Sn₂TiZrS₈, 2D slab by DFT (PBE) => cell length a 7.236 Å, length of lattice vector b 12.77 Å, mean nearest-neighbour distance 2.512 Å, out-of-plane distance between the outermost atoms 2.976 Å, shortest center-to-vertex distance in the S coordination polyhedron 2.456 Å, distance from S to its farthest first-shell neighbor 2.640 Å
MoWO₆ in Imma, No. 74, +1.2% axial strain in the [001] direction by DFT-LDA => cell length a 7.440 Å, length of lattice vector b 7.441 Å, unit-cell parameter c 7.912 Å, density 5.699 g/cc, mean nearest-neighbour distance 1.809 Å, shortest center-to-vertex distance in the W coordination polyhedron 1.747 Å
GaIn₃N₄ in Pm, No. 6, under biaxial strain of +1.5% in the (001) plane by DFT (PBE) => cell length a 5.743 Å, length of lattice vector b 3.536 Å, unit-cell parameter c 5.994 Å, density 6.415 g/cc, mean nearest-neighbour distance 2.087 Å, shortest center-to-vertex distance in the N coordination polyhedron 1.987 Å
Co₃ZrB₄ in P6₃/m, No. 176 by DFT (PBE) => cell length a 7.264 Å, unit-cell parameter c 3.229 Å
tetragonal molybdenum monoboride by DFT-LDA => cell length a 3.090 Å, unit-cell parameter c 16.82 Å, density 8.830 g/cc, mean nearest-neighbour distance 2.073 Å, shortest center-to-vertex distance in the B coordination polyhedron 1.850 Å, distance from B to its farthest first-shell neighbor 1.850 Å; vs observed: a = 3.11 Å (MoB type), density = 8.65 g/cm³ (α)
AlGa₂As₃ in P4̄m2, No. 115, ordered, space group P4̄m2, 44% unlike pairs by DFT (PBEsol) => cell length a 4.026 Å, unit-cell parameter c 17.04 Å, density 4.705 g/cc, mean nearest-neighbour distance 2.461 Å
Ni₂K₂Si₂O₇ in P3̄1m, No. 162 by PBE+U => cell length a 5.121 Å, unit-cell parameter c 6.614 Å
GaScYN₃ in I4mm, No. 107 by DFT (PBEsol) => cell length a 3.209 Å, unit-cell parameter c 14.02 Å, density 5.647 g/cc, mean nearest-neighbour distance 2.129 Å
Pt₃Co₃Fe₂ in P4mm, No. 99 by DFT (PBEsol) => cell length a 3.736 Å, unit-cell parameter c 7.183 Å, density 14.47 g/cc, mean nearest-neighbour distance 2.514 Å, shortest center-to-vertex distance in the Fe coordination polyhedron 2.449 Å, distance from Fe to its farthest first-shell neighbor 2.784 Å
PtSnS₄ in P3̄m1, No. 164, under biaxial strain of +1.5% in the (0001) plane by PBE+D3(BJ) => cell length a 3.670 Å, unit-cell parameter c 10.38 Å, density 6.063 g/cc, mean nearest-neighbour distance 2.499 Å, shortest center-to-vertex distance in the Sn coordination polyhedron 2.581 Å, distance from Sn to its farthest first-shell neighbor 2.581 Å
Cr₂BiNa₃O₆ in C2/m, No. 12 by PBE+U => cell length a 5.567 Å, length of lattice vector b 9.657 Å, unit-cell parameter c 5.829 Å, β angle of the conventional unit cell 108.7 degrees
MoCrSb4 in P2/m, -0.5% biaxial strain in the (001) plane by DFT (PBEsol) => cell length a 6.043 Å, length of lattice vector b 3.204 Å, unit-cell parameter c 6.922 Å, density 7.867 g/cc, mean nearest-neighbour distance 2.678 Å, shortest center-to-vertex distance in the Cr coordination polyhedron 2.667 Å
Al₃Ni₃Zr₂Hf in Amm2, No. 38, under biaxial strain of +2.25% in the (001) plane by DFT (PBEsol) => cell length a 3.518 Å, length of lattice vector b 12.07 Å, unit-cell parameter c 6.711 Å, density 7.200 g/cc, mean nearest-neighbour distance 2.553 Å, shortest center-to-vertex distance in the Al coordination polyhedron 2.433 Å
Mn₂SSe in P3m1, No. 156 by DFT (PBEsol) (remark: not the ground state) => cell length a 4.023 Å, unit-cell parameter c 6.537 Å, density 4.003 g/cc, mean nearest-neighbour distance 2.426 Å, shortest center-to-vertex distance in the Mn coordination polyhedron 2.392 Å, distance from Mn to its farthest first-shell neighbor 2.541 Å
AlGaIn₂O₆ in R3, No. 146, under biaxial strain of -1.5% in the (0001) plane by DFT (PBEsol) => cell length a 5.131 Å, unit-cell parameter c 13.76 Å, density 6.705 g/cc, mean nearest-neighbour distance 1.943 Å, shortest center-to-vertex distance in the Al coordination polyhedron 1.879 Å, distance from Al to its farthest first-shell neighbor 1.980 Å
Bi₅SbTe₆ in P3m1, No. 156, under biaxial strain of +1.5% in the (0001) plane by PBE+D3(BJ) => cell length a 4.467 Å, unit-cell parameter c 23.36 Å, density 7.948 g/cc, mean nearest-neighbour distance 3.099 Å, shortest center-to-vertex distance in the Bi coordination polyhedron 3.073 Å, distance from Bi to its farthest first-shell neighbor 3.262 Å
aluminum monosulfide (AlS) in I4/mcm, No. 140, at 2 GPa by r2SCAN meta-GGA => cell length a 7.484 Å, unit-cell parameter c 5.702 Å, density 2.456 g/cc, mean nearest-neighbour distance 2.395 Å, first-shell ⟨d⟩ at the Al site 3.043 Å
SnGe3 in P63mc by DFT (PBE) => cell length a 4.229 Å, unit-cell parameter c 13.89 Å, density 5.195 g/cc, mean nearest-neighbour distance 2.540 Å
zinc silicon nitride (ZnSiN₂) in R3m, No. 160 by DFT (PBEsol) => cell length a 3.061 Å, unit-cell parameter c 15.47 Å, density 4.818 g/cc, mean nearest-neighbour distance 1.781 Å, shortest center-to-vertex distance in the N coordination polyhedron 1.658 Å, distance from N to its farthest first-shell neighbor 2.087 Å
bismuth (Bi) in P4/nmm, No. 129, at 4.5 GPa by DFT (PBE) => cell length a 4.393 Å, unit-cell parameter c 3.282 Å, density 10.96 g/cc, mean nearest-neighbour distance 3.206 Å, shortest center-to-vertex distance in the Bi coordination polyhedron 3.206 Å, distance from Bi to its farthest first-shell neighbor 3.282 Å; vs observed: Bi (R-3m) at ambient pressure: density = 9.807 g/cm³ (293 K)
SnMg₄GeSi₂N₈ in P1, No. 1 by DFT (PBEsol) => cell length a 5.159 Å, length of lattice vector b 5.493 Å, unit-cell parameter c 6.604 Å, density 4.053 g/cc, mean nearest-neighbour distance 1.856 Å
TaWB2 in R-3m by DFT (PBE) => cell length a 3.199 Å, unit-cell parameter c 15.73 Å, density 13.80 g/cc, mean nearest-neighbour distance 2.253 Å
AlB₂N₃ in Cm, No. 8 by rev-vdW-DF2 => cell length a 5.764 Å, length of lattice vector b 2.641 Å, unit-cell parameter c 7.036 Å, density 2.873 g/cc, mean nearest-neighbour distance 1.543 Å, β angle of the conventional unit cell 102.1 degrees
Al₂Au₂Pr in P4/nmm, No. 129, under biaxial strain of -1.5% in the (110) plane by DFT (PBEsol) => cell length a 4.374 Å, unit-cell parameter c 10.22 Å, density 10.00 g/cc, mean nearest-neighbour distance 2.662 Å, shortest center-to-vertex distance in the Au coordination polyhedron 2.458 Å, distance from Au to its farthest first-shell neighbor 2.560 Å